DFT results

[DFT (PBEsol)] ordered CdSe0.5Te0.5 [#156]: heat of formation = -0.45 eV per atom
[DFT (LDA)] Bi1 La1 Se4 Y2 [#123]: heat of formation = -1.43 eV per atom
[AM05] ordered GeS0.4Te0.6 [#8] (remark: doubtful: it includes the strain energy of another functional's geometry): heat of formation = -0.11 eV per atom
[DFT (PBEsol)] ilmenite-type NaNbO3 [#148] (remark: doubtful: it includes the strain energy of another functional's geometry): heat of formation = -2.55 eV per atom; vs experiment: NaNbO3 (Pbcm): formation enthalpy = -2.7277 eV/atom (298 K)
[PBE+D3(BJ)] Se2 Sn1 Zn1 [#160], 2D sheet, 1 layer: heat of formation = -0.32 eV per atom
[PET-MAD-S 1.6 (machine-learned potential)] Al2 Ru3 Sc1 [#164]: heat of formation = -0.65 eV per atom
[SCAN] Sn4S6TeSe [R3m] (remark: doubtful: it includes the strain energy of another functional's geometry): heat of formation = -0.37 eV per atom
[DFT (PBEsol)] Ga2 Na1 Te4 Tl1 [#97]: heat of formation = -0.45 eV per atom
[DFT (PBE)] SnGeSb2TeSe4 [Cm]: heat of formation = -0.22 eV per atom
[DFT (PBEsol)] La1 Mg3 [#225]: heat of formation = -0.13 eV per atom; vs experiment: formation enthalpy = -53.6 kJ/mol
[vdW-DF2] Ge3 La3 Sc1 [#187] (remark: doubtful: it includes the strain energy of another functional's geometry): heat of formation = -0.69 eV per atom
[DFT (r2SCAN)] hexagonal Gd2O3 [#164] (remark: doubtful: it includes the strain energy of another functional's geometry): heat of formation = -3.69 eV per atom; vs experiment: Gd2O3 (Ia-3): formation enthalpy = -1819.6 kJ/mol, or -3.7718 eV/atom (298.15 K)
[MACE-MPA-0 (machine-learned potential)] Y4S3O3 [Pnc2]: heat of formation = -2.71 eV per atom
[rSCAN] Al3 Cu1 Ni1 Pt1 [#160] (remark: doubtful: it includes the strain energy of another functional's geometry): heat of formation = -0.35 eV per atom
[DFT (PBE)] Ga4 In1 N8 Sc3 [#1] (remark: doubtful: it includes the strain energy of another functional's geometry): heat of formation = -0.82 eV per atom
[DFT (PBEsol)] Cs2Na2SiO4 [P-1] (remark: doubtful: it includes the strain energy of another functional's geometry): heat of formation = -2.14 eV per atom
[DFT (r2SCAN)] B6P5N [Cm]: heat of formation = -0.43 eV per atom
[DFT (r2SCAN)] Cd3 S1 Se2 [#44] (remark: doubtful: it includes the strain energy of another functional's geometry): heat of formation = -0.76 eV per atom
[PBEsol+D3(BJ)] As3 Ga1 In5 P3 [#6] (remark: doubtful: it includes the strain energy of another functional's geometry): heat of formation = -0.16 eV per atom
[LAK] ordered PdGe0.5Si0.5 [#26] (remark: doubtful: it includes the strain energy of another functional's geometry): heat of formation = -0.26 eV per atom
[PET-OMat-S+D3(BJ) (machine-learned potential)] Br2 Ni1 [#166], 2D sheet, 1 layer: heat of formation = -0.57 eV per atom
[DFT (PBE)] Li1 Na1 Se1 [#216]: heat of formation = -1.11 eV per atom
[DFT (PBEsol)] Al3 As2 Ga1 Sb2 [#6]: heat of formation = -0.23 eV per atom
[PET-OMat-S (machine-learned potential)] PdCo2S4 [Fd-3m]: heat of formation = -0.41 eV per atom
[PET-OMat-S (machine-learned potential)] LaMnRuSi2 [I-4m2]: heat of formation = -0.72 eV per atom
[DFT (PBEsol)] B3 Ga1 P2 Sb2 [#35]: heat of formation = 0.19 eV per atom
[rSCAN] Al3 As1 Ga1 P1 Sb2 [#6] (remark: doubtful: it includes the strain energy of another functional's geometry): heat of formation = -0.41 eV per atom
[DFT (PBE)] N1 Ru1 V1 [#119]: heat of formation = -0.31 eV per atom
[SevenNet-l3i5 (machine-learned potential)] Br1 F2 N1 Ti2 [#47]: heat of formation = -2.16 eV per atom
[PBE+D2] wurtzite AlSb (remark: doubtful: it includes the strain energy of another functional's geometry): heat of formation = -0.11 eV per atom; vs experiment: AlSb (F-43m): formation enthalpy = -12.034 kcal/mol (298 K)
[DFT (r2SCAN)] C2 Hf1 N2 Zr3 [#65] (remark: doubtful: it includes the strain energy of another functional's geometry): heat of formation = -1.60 eV per atom
[DFT (PBEsol)] ordered Ta0.5Nb0.5W [#10] (remark: doubtful: it includes the strain energy of another functional's geometry): heat of formation = -0.05 eV per atom